Crystal  Symmetry  Case  Theory  Remark  Result
clean Si(001)-2×1, strained by +1.5% in its plane  -  reaction C (adatom) + Si (top layer) → C (top layer) + Si (adatom) (an adatom's exchange into the top layer), 2.44 nm² cell  RPBE//r²SCAN+rVV10  not checked against measurements; a bare dimer is flat rather than buckled in some state; on this stretched face a flat dimer may be lower  Ea, largest rise from a local minimum to a saddle point 0.80 eV
free-standing (111) slab of polar orthorhombic (Pca21) HfO2 with 6 cation layers  -  1 Si_Hf per 1×2 surface cell (90 Å²) in cation layer 1 from the P+ surface, 2 × (OH⁻ on P+, H⁺ on P−) adsorbed per cell, polar axis ∥ [001]  r²SCAN+rVV10  this method missed its lab check  segregation energy relative to the film center (negative = favorable) -1.678 eV per Si
a-InGaZnO4 surface at a coverage of 6.9 OH/nm²  -  band of the Zn-O stretch of O bonded to Ga, In and Zn (mixed with the In-O stretch of O bonded to Ga, In and Zn; skeletal bend at Ga bonded to five O; one mode per cell) at the reacting site before the step O-H* + O-ZnEt* → (O)2Zn* + C2H6 (earlier: ZnEt2 binds at O-H and loses Et as C2H6), cell area 1.2 nm²  rev-vdW-DF2  not checked against measurements; one small patch, and a learned potential made the glass  absolute IR intensity A per cell (E-field perpendicular to the surface) 79 km/mol
the gas-phase oxygen transfer IrH(PF3)3 + N2O → IrH(O)(PF3)3 + N2  -  -  PBE0-D3(BJ)//ωB97X-D3(BJ)  the same calculation in ωB97M-V missed its lab check on activation energies; strong spin-orbit coupling is left out; a far lower saddle may exist  enthalpic barrier at 298 K from infinitely separated reactants along the singlet reaction path 164.3 kJ/mol
SiHCl3 + HBr → SiBrCl3 + H2 (gas-phase protonolysis)  -  -  PW6B95-D3(BJ)//ωB97X-D3(BJ)  -  ΔH_rxn at 298 K -69.9 kJ/mol
tungsten at the Σ3 (112)[1-10] symmetric tilt grain boundary in fcc copper  -  substituting for Cu on the boundary plane, one solute atom per 0.63 nm²  r²SCAN  this method missed its lab check  energy of the segregated solute minus that of the solute on a substitutional site in bulk Cu 0.06 eV
gaseous YCl2(NEt2)⁻  -  doublet, rearranged, anion of: dichloro(diethylamido)yttrium  ωB97X-D3(BJ)  -  d_min(Y–Cl) 2.525 Å; internuclear separation R(Y–N) 2.149 Å
bixbyite In2O3  Ia-3  Mo_In-O_i, energetically preferred configuration in each charge state  HSE06  not checked against measurements  formation energy change ΔE_form at the VBM for defect charge +3 and a -1.5% hydrostatic change in cell volume 110 meV; formation energy change ΔE_form at the VBM for defect charge +3 and a +1.5% hydrostatic change in cell volume -112 meV; formation energy shift for q = +3 at EF = EV under -2% in-plane biaxial strain on (001), energetically preferred orientation 174 meV; formation energy shift for q = +3 at EF = EV under +2% in-plane biaxial strain on (001), energetically preferred orientation -130 meV; strain-induced shift in formation energy for the lowest-energy defect orientation, uniaxial stress along [110], -1% strain, q = +3, EF = E_VBM 14 meV; strain-induced shift in formation energy for the lowest-energy defect orientation, uniaxial stress along [110], +1% strain, q = +3, EF = E_VBM -54 meV
pristine (0001) facet of Co  -  ordered monolayer of the carboxylic acid C12H24O3 (R-COOH → RCOO* + ½ H2, R = 11-hydroxyundecyl), molecular coverage 3.81 nm⁻², 1 per periodic cell  rev-vdW-DF2  this kind of calculation missed its lab check; such tilts were far too large  tail-group tilt (from surface normal) 47 °
sapphire (Al2O3)  -  Os_Al, charge -2, spin 1/2, about C1 symmetry, nucleus: O with 4 Al at 1.79 to 2.08 Å, 4.34 Å from the atom with the most spin  HSE06  this charge is never the stable one  ¹⁷O principal hyperfine coupling constant (smallest in magnitude) -6.96 MHz; ¹⁷O HFC principal value Aii (second largest in magnitude) -7.05 MHz; ¹⁷O A-tensor eigenvalue of largest magnitude -8.52 MHz; core contribution to the ¹⁷O Fermi contact term 0.19 MHz
COOH adsorbed on (211)-oriented rhodium after prior adsorption of 1.7 C₅H₅ groups per nm²  -  surface cell area 1.78 nm²  optB88-vdW//rev-vdW-DF2  the same calculation in rev-vdW-DF2 missed its lab check on clean surfaces; the search may have missed a lower arrangement of the layer  formation energy (gas-phase references: H2O, CH4, H2) 0.78 eV
hexagonal GaN  -  In_Ga-Vac_Ga, charge -2, spin 1/2, about Cs symmetry, nucleus: N with 3 Ga at 1.85 to 1.86 Å, 3.41 Å from the atom with the most spin, mean of 2 alike  PBEsol on HSE06 geometries  -  ¹⁴N Fermi contact hyperfine constant 7.24 MHz; ¹⁴N anisotropic hyperfine constant b (A∥ = a + 2b) 5.59 MHz; e²Qq/h (¹⁴N) -1.58 MHz; spin density integrated over the atom's Voronoi cell 0.122 electrons